YN (space group #194), wurtzite starting geometry / DFT (r2SCAN) (remark: doubtful: it includes the strain energy of another functional's geometry) / total energy with respect to the NaCl-type structure 105.7 meV per atom
AgCl (space group #186) / DFT (PBE) / total energy with respect to the NaCl-type structure -27.52 meV per atom